Simulation summary

Within r2SCAN+rVV10 with HSE06 band edges, CuGaSe₂ (110) (I4̄2d) on CaTiO₃ (001) (Pnma) is found to have a VBM of the film relative to the substrate of 3.05 eV and a CBM of the film relative to the substrate of 0.488 eV.

Within r2SCAN+rVV10, a film of RbLaO₂ (0001) (R3̄m) on GaN (0001)A (P6₃mc), lattice match 2 is found to have a separation work of 0.443 J m⁻², a shortest nearest-neighbour distance across the interface of 2.85 Å and an interface dipole of -2.76 eV.

Within r2SCAN+rVV10, a film of CuSe₂ (101) (Pnnm) on CdZnTe₂ (100) (P4̄m2) [zincblende (110)], lattice match 4 (remark: this method failed a lab check: work of separation) is found to have a separation work of 0.387 J m⁻².

Cd₄OS₃ (space group P4̄3m, cubic) was studied in r²SCAN, where its atomic volume equals 22.8 A^3/atom.

Within r2SCAN+rVV10 with HSE06 band edges, SrHCl (001) (P4/nmm) on Ge (100) (Fd3̄m) is found to have a VBM of the film relative to the substrate of -1.79 eV and a CBM of the film relative to the substrate of 2.58 eV.

Pm-3m NiAl(110) on Fm-3m Li2Te(110), fit 3 was studied in r2SCAN+rVV10 (remark: this method failed a lab check: work of separation), where its separation work equals 0.736 J m⁻².

Within r2SCAN+rVV10 with HSE06 band edges, In₂O₃ (100) (Ia3̄) on ZnP₂ (001) (P4₃2₁2) is found to have a VBM of the film relative to the substrate of -1.76 eV and a CBM of the film relative to the substrate of -1.28 eV.

Within HSE06 + spin-orbit coupling, the SiGe (62.5% Ge)/SiGe (43.75% Ge) heterojunction, coherently strained to (001)-oriented Si is found to have a CBM of the second layer relative to the first layer of -0.0773 eV, a VBM of the first layer relative to the second layer of 0.201 eV, a calculated band gap Eg of the first layer of 0.693 eV and a calculated band gap Eg of the second layer of 0.816 eV.

CdI2 on PtTeS was studied in HSE06 with r2SCAN's spin-orbit shift, where its calculated band gap Eg of the bottom layer equals 1.23 eV and its calculated band gap Eg of the top layer equals 3.12 eV.

a film of TiN (100) (Fm3̄m) on RbHoSe₂ (0001) (R3̄m) was studied in r2SCAN+rVV10, where its shortest nearest-neighbour distance across the interface equals 3.33 Å and its interface dipole equals 1.10 eV.

FeNi₃Se₄ (space group P3̄m1, trigonal) was studied in r²SCAN, where its G equals 41 GPa and its E equals 107 GPa.

P63mc AlN(11-20) on Pmc21 AlInN2(010) [wurtzite (10-10)] was studied in r2SCAN+rVV10 with HSE06 band edges, where its VBM of the film relative to the substrate equals -0.929 eV and its CBM of the film relative to the substrate equals 2.20 eV.

Within r2SCAN+rVV10 with HSE06 band edges, a BiOCl/HfS₃ van der Waals heterostructure (remark: this method failed a lab check: barrier for holes) is found to have a VBM of the bottom layer relative to the top layer of 1.62 eV.

Within r2SCAN+rVV10, a film of Sb₂S₃ (100) (Pnma) on SrTa₂O₆ (001) (Pnma) is found to have a separation work of 0.644 J m⁻², a shortest nearest-neighbour distance across the interface of 2.33 Å and an interface dipole of 0.0623 eV.

Within r2SCAN+rVV10, P42/mnm IrO2(110) on I4/mmm Sr2TiO4(001) is found to have a shortest nearest-neighbour distance across the interface of 1.96 Å and an interface dipole of 3.32 eV.

Within r2SCAN+rVV10, a film of AgCd₂GaS₄ (110) (Pmn2₁) on ZnO (101̄0) (P6₃mc) is found to have a separation work of 0.878 J m⁻², a shortest nearest-neighbour distance across the interface of 2.26 Å and an interface dipole of 0.201 eV.

Within r2SCAN+rVV10, a film of TiGe₂ (010) (Fddd) on AlPO₄ (0001) (P3₁21) is found to have a shortest nearest-neighbour distance across the interface of 1.95 Å and an interface dipole of -1.94 eV.

Cs₂PtCl₆ (110) (Fm3̄m) on Ge (110) (Fd3̄m), lattice match 2 was studied in r2SCAN+rVV10 with HSE06 band edges, where its VBM of the film relative to the substrate equals -1.85 eV and its CBM of the film relative to the substrate equals 0.632 eV.

Within r²SCAN, the (221) surface of Nd2ScSi2 (space group P4/mbm) is found to have an E_surf of 1.30 J m⁻².

Within HSE06 + spin-orbit coupling, the ZnCdSe (37.5% Zn)/Zn₀.₆₈₇₅Cd₀.₃₁₂₅Se₀.₂₅Te₀.₇₅ heterojunction, coherently strained to (001)-oriented InP is found to have a CBM of the second layer relative to the first layer of 0.747 eV, a VBM of the first layer relative to the second layer of -0.838 eV, a calculated band gap Eg of the first layer of 1.62 eV and a calculated band gap Eg of the second layer of 1.53 eV.

the ZnO/CdZnO (12.5% Cd) heterojunction, coherently strained to (0001)-oriented In₀.₁₂₅Ga₀.₈₇₅N was studied in HSE06 + spin-orbit coupling, where its CBM of the second layer relative to the first layer equals -0.289 eV, its calculated band gap Eg of the first layer equals 2.47 eV and its calculated band gap Eg of the second layer equals 2.12 eV.

Within r²SCAN, Cu3Ga (space group P63/mmc) is found to have a ΔEf of -0.10 eV/atom.

Ni₅Lu₂B₄ (space group C2/m, monoclinic) was studied in r²SCAN, where its bulk modulus K equals 174 GPa.

a film of YSi₂ (101̄0) (P6/mmm) on TiAl (110) (P4/mmm) was studied in r2SCAN+rVV10, where its separation work equals 3.38 J m⁻², its shortest nearest-neighbour distance across the interface equals 2.59 Å and its ΔΦ (film relative to the substrate) equals 0.371 eV.